Calculated properties

Sb3AsN4, two-dimensional (2D) nanosheet by hybrid DFT (HSE06) (remark: doubtful: it includes the strain energy of another functional's geometry) => mixing energy relative to isostructural AsN and SbN sheets 9.037 meV atom⁻¹